First-principles data

Calculations on an O atom (bonded to 2 In and 2 Zn; 2.83 Å from the defect) at an O vacancy holding two H (charge +2; as one H on metal and a hydroxyl; the missing O was bonded to 2 In and 1 Zn; nearest metals In at 2.1 Å, Zn at 2.1 Å, In at 2.2 Å, Ga at 2.9 Å and Zn at 3.4 Å) in amorphous InGaZnO4 (cooled at 3 K/ps) with LAK on r2SCAN geometries (remark: such values missed their lab check; a learned potential made the glass) yield a quadrupole coupling C_Q of ¹⁷O of -2.27 MHz.